First-principles data

crystal & system & theory & remark & activation energy Ea for diffusion of the defect with charge +2 between 100 and 400 °C [eV] \\
\hline
oxygen vacancy in amorphous InGaZnO₄ & mean over samples & DD-PBE0 + transition-state theory with r²SCAN prefactors & a learned potential made the glass; not checked against measurements & 1.40 \\